Computed values

Within r2SCAN, an O atom (bonded to 4 In; 3.67 Å from the defect) at an O vacancy holding one H (charge -1; as H on metal; the missing O was bonded to 2 Ga and 1 Zn; nearest metals In at 2.0 Å, In at 2.1 Å, In at 2.4 Å, Ga at 2.8 Å and Ga at 3.5 Å) in InGaZnO4 in the amorphous state (remark: such values missed their lab check; a learned potential made the glass; it may ionize in a larger cell; metals trap two of the electrons, and in HSE06 such forms are almost never as stable as charge +1) is found to have a ¹⁷O QCC (C_Q) of -1.14 MHz and an asymmetry parameter of the nuclear quadrupole interaction of 0.58.